We ran DFT-PBE on an AuCuSnBi(11-20) slab (No. 156) (4.4 Å film) and found that its mean distance to the nearest neighbour is 2.621 Å, its distance between the film's outermost nuclei is 2.659 Å and its shortest distance between two atoms is 2.588 Å.
We ran PET-MAD-S 1.6 (machine-learned potential) on SnGe4C (No. 156) and found that its formation energy is 0.5 eV/atom.
When an InGaAsBi(11-20) slab (No. 160) (4.5 Å film) is calculated with DFT-PBE, the calculated band gap is 1.0 eV.
When Mo_Hf× (6-fold site) in HfMoN2 (No. 143) (36-atom cell) is calculated with DFT-r2SCAN, the mean outward shift of the defect site's first shell of neighbours is -0.045 Å and the largest shift of a host atom is 0.058 Å.
When MnInV2O8 (No. 12) is calculated with DFT (LDA), the mean distance from Mn to its 6 nearest neighbours is 1.961 Å and the mean distance from In to its 6 nearest neighbours is 2.140 Å.
When Al2InGa3As6 (No. 8) is calculated with DFT-HSE06 (remark: doubtful: it includes the strain energy of another functional's geometry), the energy of mixing from InGaAs2 and AlGaAs2 in the Cm structure is 2.834 meV/atom.
We ran r²SCANh on Pb3ZrTi2O9 (No. 8) and found that its calculated widest gap near the Fermi level is 3.236 eV and its calculated gap between filled and empty levels is 3.236 eV.
When a MgSiO3(100) slab (No. 12) (18.8 Å film) is calculated with revPBE, the electron affinity is 3.1 eV.
We ran DFT-PBE on ZnGeS3 (R3c) and found that its volume is 19 Å³/atom.
When a sheet of 4Hb-TaSe2 (P63/mmc) (3 layers) is calculated with PBE+D3(BJ), the density of states within about 0.2 eV of the Fermi level is 0.584 states/eV per atom.
We ran DFT-PBE on a Ga2PSb(100) slab (No. 31) (4.1 Å film) and found that its electron affinity is 3.7 eV.
When Si_Ge in Ti4AlGeC2 (No. 187) (1 in 4) is calculated with DFT (LDA), the substitution energy is 0.1 eV.